Simulation summary

Q: What does HSEsol give for Al₂BiLaO₆ [P4₂/mcm] (remark: doubtful: it includes the strain energy of another functional's geometry)?
A: The ΔE relative to the I4̄2m configuration is 3.671 meV per atom.

Q: What does PBE0 give for HgCu₂SiTe₄ [Aem2] (remark: doubtful: it includes the strain energy of another functional's geometry)?
A: The ΔE relative to the I4̄2m configuration is 24.71 meV per atom.

Q: What does PW91 give for ordered Hf₀.₇₅Zr₀.₂₅O₂ [Pmm2] (remark: doubtful: it includes the strain energy of another functional's geometry)?
A: The ΔE relative to the I4̄2m configuration is -0.107 meV per atom.